Ti(N(CH3)2)2Cp adsorbed on Si-terminated C54-TiSi2(111)
functional: RPBE//rev-vdW-DF2
remark: the same calculation in rev-vdW-DF2 missed its lab check
formation energy (against Ti(s), CH4(g), NH3(g) and H2(g)): 9.93 eV